- ScBO3 (Cmcm, no. 63): DFT (r2SCAN) rigidity modulus 111 GPa, E-modulus 279 GPa
- Sr5Bi2Te2S6 (P-3m1, no. 164): r2SCAN+rVV10 rigidity modulus 25 GPa, E-modulus 62 GPa
- Y2OSe2 (C2/m, no. 12): DFT (r2SCAN) rigidity modulus 28 GPa, E-modulus 71 GPa
- n = 2 Ruddlesden–Popper Sr3Ti2O7: DFT (r2SCAN) rigidity modulus 93 GPa, E-modulus 232 GPa
- ZnBeSi2N4 (Pc): DFT (r2SCAN) rigidity modulus 150 GPa, E-modulus 368 GPa
- Ce2Ru2In (Cmmm, no. 65): DFT (r2SCAN) rigidity modulus 30 GPa, E-modulus 82 GPa
- SiTe (Fm-3m, no. 225): r2SCAN+rVV10 rigidity modulus 47 GPa, E-modulus 111 GPa
- Co2HfAl (Fm-3m): DFT (r2SCAN) rigidity modulus 108 GPa, E-modulus 265 GPa
- Sc2OTe2 (C2/m): DFT (r2SCAN) rigidity modulus 27 GPa, E-modulus 68 GPa
- TiTaMo (C2/m, no. 12): DFT (r2SCAN) rigidity modulus 73 GPa, E-modulus 195 GPa
- cubic Na3PS4: r2SCAN+rVV10 rigidity modulus 7 GPa, E-modulus 18 GPa
- AlZr4N3 (Pm-3m): DFT (r2SCAN) rigidity modulus 111 GPa, E-modulus 277 GPa